{"formula": "the reaction OH* → H* + O* on Ir(100)", "xc": "rev-vdW-DF2", "O–H distance in the transition state, breaking bond [Å]": 1.40, "rigid-slab imaginary frequency at the first-order saddle point, given as a positive number [cm-1]": 1423, "transition-state net Bader charge of the adsorbate [e]": -0.60, "ΔZPE‡ (forward) [eV]": -0.21}
{"formula": "the reaction CH3CH(CH3)OH* → CH3CH(CH3)O* + H* on Mo(110) precovered with 2.7 CH2CHCH2 per nm²", "case": "1.12 nm² cell", "xc": "rev-vdW-DF2", "remark": "the barrier may be too high, as the path starts above the reactants' lowest state", "O–H distance in the transition state, breaking bond [Å]": 1.17, "rigid-slab imaginary frequency at the first-order saddle point, given as a positive number [cm-1]": 954, "transition-state net Bader charge of the adsorbate [e]": -0.39, "ΔZPE‡ (forward) [eV]": -0.18}